DFT results

1. Hg<sub>4</sub>Zr<sub>3</sub>Er (No. 229): r²SCAN bulk modulus 103 GPa
2. 211 MAX phase AlNb<sub>2</sub>C: r²SCAN phonon-limited resistivity at 300 K along the best direction 11.89 μΩ cm
3. W<sub>2</sub>HfN<sub>4</sub> (No. 26): HSE06 calculated band gap 0.39 eV
4. ScSbS3 (Pnma), (110) surface: r²SCAN surface energy 0.53 J/m²
5. Cs2WSe4 (Pnma): HSE06 calculated band gap 2.26 eV
6. Sr7LaPt2 (C2), (010) surface: r²SCAN surface energy 0.36 J/m²
7. GaZnNi<sub>3</sub>Ge (No. 187): r²SCAN bulk modulus 147 GPa
8. (001)-oriented SnBaS surface (No. 129): r2SCAN+rVV10 surface energy 0.20 J/m²